According to r2SCAN, triclinic Ag4In5Ga2 (space group #2) has an elastic stiffness constant C45 of -1.2 GPa, an elastic stiffness constant C46 of -0.4 GPa and an elastic stiffness constant C56 of -1.9 GPa.
At the r2SCAN level, CaMgInSn (space group Pmmm) shows a free-carrier plasma frequency of 6.25 eV, a √⟨v_F²⟩ of 10.6 ×10⁵ m/s, an electrical resistivity times electron MFP of 13.8 ×10⁻¹⁶ Ω m², a smallest intraband plasma frequency of 5.64 eV, a maximum Drude plasma frequency of 6.64 eV and a best-axis ρλ of 12.9 ×10⁻¹⁶ Ω m².